Simulation summary

h-BN-like GaN with 25% Sc substitution on the cation sublattice, layers constrained to be planar (wz (0001) in-plane lattice, ε$_∥$ = +2%, 1 SQS, Ga$_{36}$Sc$_{12}$N$_{48}$) was studied in HSE06 on r²SCAN+rVV10 geometries (remark: this method missed its lab check), where its theoretical band gap (counting any defect levels) equals 2.99 eV. Within B2GP-PLYP-D3(BJ)//ωB97X-D3(BJ), gaseous GeBrI3 (name: bromotriiodogermane) (remark: not checked against measurements) is found to have an adiabatic ionization energy (the cation is rearranged) of 9.17 eV and an adiabatic electron affinity of 2.53 eV. Within scalar-relativistic MP2, an isolated system of one neutral oxygen atom and one neutral molybdenum atom (CM-frame energies, classical scattering off the repulsive wall of the lowest electronic state found) (remark: not checked against measurements) is found to have a momentum-transfer cross section (at 100 eV) of 2.49 Å², a momentum-transfer cross section (at 300 eV) of 1.56 Å² and a momentum-transfer cross section (at 1000 eV) of 0.796 Å². an isolated system of one neutral gallium atom and one neutral tungsten atom (lowest-lying state found, measured from the free-atom dissociation limit) was studied in scalar-relativistic PBE0 (remark: not checked against measurements; lacks spin-orbit coupling, which matters here), where its interaction energy (1.6 Å apart) equals 11.63 eV, its interaction energy (1.8 Å apart) equals 4.202 eV, its interaction energy (2 Å apart) equals 0.642 eV, its interaction energy (2.2 Å apart) equals -0.891 eV and its interaction energy (2.4 Å apart) equals -1.676 eV. Within DD-PBE0 on HSE06 geometries, Ge on Si's site next to interstitial N in diamond cubic Si (Fd-3m) (charge 0, spin 1/2, about Cs symmetry, nucleus: Si with 4 Si at 2.36 to 2.45 Å, 5.67 Å from the atom with the most spin) is found to have a net spin on the atom (in its Voronoi cell) of 0.056 electrons. diffusion of the pair of substitutional S and a vacancy on Al sites along the Σ5 (310)[001] symmetric tilt grain boundary in L12 Al3Sc was studied in RPBE (remark: not checked against measurements), where its segregation energy from the same defect in bulk Al3Sc (negative if bound) equals -2.18 eV. Within r2SCAN, an O atom (bonded to 1 In, 1 Ga and 1 Zn at 1.84 to 2.05 Å) in amorphous phase of InGaZnO$_4$ (270 K/ps quench) (defect-free quenched configuration #8) (remark: such values missed their lab check; a learned potential made the glass) is found to have a quadrupole coupling C_Q of ¹⁷O of 3.26 MHz and a field-gradient asymmetry η of 0.52. single-atom P adsorbate on the Co(0001) facet was studied in rev-vdW-DF2 (remark: this method missed its lab check), where its formation energy (against PH3(g) and H2(g)) equals -1.53 eV. one tungsten adatom on unsupported graphene with a 555–777 reconstructed divacancy was studied in r²SCAN+rVV10 (remark: not checked against measurements; assumes that the spin changes freely), where its barrier to pass through the sheet from where it lands equals 2.62 eV. An O atom (bonded to 1 In, 1 Ga and 1 Zn; 3.94 Å from the defect) at an O vacancy (charge 0; the missing O was bonded to 1 In, 1 Ga and 1 Zn; nearest metals Ga at 1.4 Å, Zn at 1.5 Å, In at 2.8 Å, Ga at 3.3 Å and Zn at 3.5 Å) in amorphous 1:1:4 indium-gallium-zinc oxide was studied in r2SCAN (remark: not checked against measurements; a learned potential made the glass; with the core hole its sign may differ), where its initial-state O 1s binding-energy shift (relative to its element's mean in the defect-free film) equals -0.20 eV and its initial-state O 1s binding-energy shift (relative to the same atom without the defect) equals -0.17 eV. Within binary-encounter-Bethe (BEB) theory on Hartree-Fock orbitals with an ωB97M-V threshold, gaseous tBuOH (name: tert-butanol) (remark: not checked against measurements) is found to have a total electron-impact ionization cross section at 12 eV of 0.172 Å², a total electron-impact ionization cross section at 15 eV of 0.847 Å², a total electron-impact ionization cross section at 20 eV of 3.35 Å², a total electron-impact ionization cross section at 30 eV of 7.43 Å², a total electron-impact ionization cross section at 50 eV of 11.1 Å² and a total electron-impact ionization cross section at 70 eV of 12.1 Å². Within harmonic transition-state theory on RPBE//rev-vdW-DF2, the reaction Ni(CH$_2$CHCH$_2$)* + H* → Ni* + CH$_3$CHCH$_2$* on Si-terminated NiSi$_2$(111) (remark: the saddle is only one stage's, and another may be higher; DFT didn't follow the whole path) is found to have a log10 of the forward rate constant in s⁻¹ (200 °C, per site at unit coverages) of -8.4, a log10 of the forward rate constant in s⁻¹ (300 °C, per site at unit coverages) of -4.6, a log10 of the forward rate constant in s⁻¹ (400 °C, per site at unit coverages) of -1.9 and a log10 of the backward rate constant in s⁻¹ (300 °C, per site at unit coverages) of -3.1. Within RPBE//rev-vdW-DF2, the reaction 2 Ni(CO)4(g) + 1/2 Si2H6(g) → Ni2Si(s) + 8 CO(g) + 3/2 H2(g) (remark: this method missed its lab check, putting depositions too far uphill) is found to have an electronic reaction energy of 3.69 eV, a reaction free energy with each gas at 1 bar (200 °C) of -1.13 eV, a reaction free energy with each gas at 1 bar (300 °C) of -2.05 eV and a reaction free energy with each gas at 1 bar (400 °C) of -2.95 eV. an unsupported 8-cation-layer (011) slab cleaved from ferroelectric o-ZrO$_2$ (Pca21) (polar along c, added OH⁻/H⁺ ion pairs at 2 per 38 Å² cell, anion on the positive face and cation on the negative) was studied in r²SCAN+rVV10 (remark: not checked against measurements; includes the effect of the field from its faces' net charge), where its excess energy per surface area (mean of both faces, relative to the crystal and free H2O at 0 K) equals 1.111 J/m² and its energy relative to the bulk monoclinic (P21/c) phase and free H2O at 0 K equals 362.6 meV per cation. nitrogen incorporated in place of oxygen in an amorphous In-Zn-O network (In-to-Zn ratio of 5 to 1) (O site, d(In–O) = 2.09, 2.10, 2.16 Å in the defect-free cell, E$_F$ = E$_{CBM}$, chemical potentials from ½N$_2$ and ½O$_2$) was studied in HSE06 (remark: a learned potential made the glass; not checked against measurements, and a related check on crystals missed; a single hole may be bound too weakly; one site in one model; may include the glass's own relaxation), where its formation energy (charge 0) equals 5.02 eV. $\mathrm{B_{Ge}}$ in zinc-blende Ge$_{0.5}$Si$_{0.5}$ (modeled as ordered, charge state q = -1) was studied in r2SCAN, where its on-site force constant of B (in any direction) equals 12.4 eV/Å². An Al atom (bonded to 4 O at 1.81 to 1.99 Å and 1 N at 1.93 Å; 2.0 Å into the amorphous Al2O3 from the electrode's outer plane) in a stack of TiN(001)/a-Al$_2$O$_3$/TiN(001) stack was studied in PBEsol ΔSCF on r²SCAN geometries (remark: atoms' shifts narrowly missed their lab check; one small model of the interface; the stack has a lower, rebuilt form; the oxide's binding energies are probably too high), where its core-level Al 2p binding energy (from the Fermi level, calibrated to one measured line) equals 75.19 eV. the aqueous cleavage of the Si-O bond of SiF3-OSi(OH)2F (a cluster model of SiO2) by acid hydrolysis with H3O⁺ (3 further explicit waters, etchant at 1 mol/L, associative path) was studied in ωB97M-V/SMD//B3LYP-D4 (remark: this method missed its lab check; probably too high, as the hydronium must stay beside the bond), where its Gibbs energy of the fourth transition state relative to the separated reactants (Si-O breaks, 25 °C) equals 67.1 kJ/mol and its Gibbs energy of the product complex relative to the separated reactants (25 °C) equals 52.3 kJ/mol. Within HSE06, $\mathrm{P_{Si}}$ in β-trisilicon tetranitride (N↑ − N↓ equivalent to 1 μB at q = -2 and 0 μB at q = -3) (remark: it has rearranged away from the named sites; one charge is never the lowest (negative U)) is found to have a mass-weighted displacement ΔQ between the charge states (-2/-3) of 2.18 amu^½ Å and a largest displacement of an atom between the charge states (-2/-3) of 0.27 Å. dissociative electron ionisation of an isolated CCl$_2$Br molecule into CCl$_2$⁺, atomic bromine and 2 outgoing electrons was studied in B2GP-PLYP-D3(BJ)//ωB97X-D3(BJ) (remark: not checked against measurements), where its thermochemical threshold energy at 0 K equals 11.29 eV. Within ωB97M-V/SMD//B3LYP-D4, the first transition state in the aqueous cleavage of the B-O bond of B(OH)2-OB(OH)2 (a cluster model of B2O3) by HF (3 further explicit waters, etchant at 1 mol/L, associative path; at this point: B-F forms and H transfer) is found to have a B-O Wiberg bond order (bond to the leaving group) of 0.86, an intrinsic atomic orbital charge on the central B of 0.94 e, an intrinsic atomic orbital charge on the leaving O of -0.73 e and a B-F Wiberg bond order (forming bond) of 0.24. Within RPBE on rescaled r²SCAN geometries, a freestanding 0.19 nm thick membrane with (100) surface orientation, made of elemental rhodium (No. 225) (thickness of 1 atomic plane) (remark: not checked against measurements) is found to have an excess energy over the bulk crystal (0 K) of 2.055 eV/atom and an excess energy per nominal surface area (0 K) of 2.22 J/m². Within ωB97M-V//ωB97X-D3(BJ), the dissociative attachment process e + ZrH$_2$Cl$_2$ → H⁻ + ZrHCl$_2$ in the gas phase (remark: not checked against measurements) is found to have a thermochemical threshold energy at 0 K of 2.22 eV. the wet-etch step in which aqueous H$_3$O⁺ hydrolyzes the Si-C bond of a Si(CH$_2$SiH$_3$)(OH)$_2$-CH$_2$SiH$_3$ cluster representing SiC or SiCO (microsolvated by 3 additional H2O, c(etchant) = 1 mol/L, direct path without an adduct) was studied in LC-ωPBE-D3(BJ)/SMD//B3LYP-D4 (remark: this method missed its lab check; probably too high, as the hydronium must stay beside the bond), where its Gibbs energy of the reactant complex relative to the separated reactants (25 °C) equals 29.3 kJ/mol, its Gibbs energy of the first transition state relative to the separated reactants (H transfer, 25 °C) equals 160.7 kJ/mol, its Gibbs energy of the intermediate relative to the separated reactants (with the bond whole, 25 °C) equals 138.0 kJ/mol and its Gibbs energy of the product complex relative to the separated reactants (25 °C) equals -36.7 kJ/mol. the second transition state in the aqueous cleavage of the Si-C bond of Si(OH)3-CH3 (a cluster model of a low-k organosilicate) by HF with H3O⁺ (3 further explicit waters, etchant at 1 mol/L, its parts already together, associative path; at this point: Si-C breaks and 2 H transfers) was studied in ωB97M-V/SMD//B3LYP-D4, where its Si-C Wiberg bond order (bond to the leaving group) equals 0.45, its intrinsic atomic orbital charge on the central Si equals 1.89 e and its intrinsic atomic orbital charge on the leaving C equals -0.90 e. Within B2GP-PLYP-D3(BJ)//ωB97X-D3(BJ), the gas-phase dissociative ionization e⁻ + ScCl2Br → ScCl2 + Br⁺ + 2 e⁻ (remark: not checked against measurements) is found to have a thermochemical threshold energy at 0 K of 16.34 eV. a single gadolinium atom on the (111) face of silver was studied in RPBE (remark: the same calculation in r2SCAN+rVV10 missed its lab check on metal adatoms), where its adsorption energy from the free atom (negative if bound) equals -2.234 eV. Within PBE0-D3(BJ)/SMD//B3LYP-D4, the wet-chemical oxidation of silicon by an aqueous HF/H$_2$O$_2$ mixture as modeled at the Si-Si bond of the Si(SiH$_3$)F$_2$-SiH$_3$ cluster (+3 explicit H2O, [preassociated etchant] = 1 M, stepwise oxidation) (remark: this method missed its lab check) is found to have a Gibbs energy of the reactant complex relative to the separated reactants (25 °C) of 29.4 kJ/mol, a Gibbs energy of the intermediate relative to the separated reactants (adduct, 25 °C) of 39.0 kJ/mol, a Gibbs energy of the second transition state relative to the separated reactants (Si-O forms, Si-Si breaks, O-O breaks and H transfer, 25 °C) of 55.4 kJ/mol and a Gibbs energy of the product complex relative to the separated reactants (25 °C) of -511.6 kJ/mol. Within HSE06 on r²SCAN geometries, Br solute atom at an S lattice site near the I2 SF on (0001) of cadmium monosulfide (No. 186) (charge state +1) (remark: not checked against measurements) is found to have a segregation energy (on the site nearest the fault plane, negative if bound, from the side of the polar fault on which the guest's energy is lower) of 0.020 eV and a segregation energy (on the lowest site near the fault, negative if bound, from the side of the polar fault on which the guest's energy is lower) of 0.000 eV. Ta(NMe2)5 adsorbed on bare Mo(110) (molecular adsorption, coverage 0.89 nm⁻²) was studied in r²SCAN+rVV10 (remark: partly dissociated, with a bond stretched by over 18%; at best metastable, as a reacted form is lower in r2SCAN+rVV10), where its net Bader charge on the adsorbate equals -0.99 e and its work function change on adsorption equals -1.68 eV. I in place of one N atom in the top plane of the N-terminated ε-TaN(10-11) surface (I relaxes off the site) was studied in r²SCAN+rVV10 on rescaled rev-vdW-DF2 geometries (remark: the same calculation in rev-vdW-DF2 missed its lab check on pure metals; metastable, as the impurity lies lower away from the site), where its substitution energy (I taken from gaseous HI minus ½ H2, N returned to gaseous NH3 minus 3/2 H2) equals -0.44 eV and its segregation energy (from the like site 4.8 Å deep, negative if this site is favored) equals -11.57 eV. Within r2SCAN, tungsten silicide (No. 139) (C11b crystal, compressed along [001], cell otherwise free to relax) is found to have a transverse strain (along [100], at 0.8% compressive strain) of 0.1 %, a transverse strain (along [100], at 2% compressive strain) of 0.3 %, a transverse strain (along [100], at 4% compressive strain) of 0.7 %, a transverse strain (along [100], at 6% compressive strain) of 1.1 %, a transverse strain (along [100], at 8% compressive strain) of 1.5 % and a transverse strain (along [100], at 10% compressive strain) of 2.0 %.